Calculated properties

formula  space group  system  theory  result
Sr₄HfPbO₈  P2/m, monoclinic  +4.5% [001]/[010] shear strain  LDA  energy relative to the unstrained cell 6.133 meV/atom; shear stress 2.980 GPa
Cu2MnGeS4  I-4  -  PBEsol  bulk modulus 82 GPa
NbPtSi  P4/nmm, tetragonal  -  r2SCAN  resistivity at 300 K 35 μΩ cm
ordered RbCl₀.₂₅Br₀.₇₅  Pm3̄m, cubic  uniaxial strain ∥ [110]: -2.4%  WC  calculated band gap 4.3 eV